Computed values

With PBEsol, we obtain for Ag3PSe4 (Pmn2_1, no. 31) (-1.5% biaxial strain in the (001) plane) a m_e* of 0.14 m0.
Calculations on Hg3PbSe3Te (Cm, no. 8) with r2SCAN yield a m_e* of 0.19 m0.
Calculations on RbKCdO2 (I4mm) (-3% biaxial strain in the (001) plane) with revTPSS yield a m_e* of 0.69 m0.
Calculations on CaCu2Se2 (P-3m1, no. 164) with HSE06 yield a m_e* of 0.16 m0.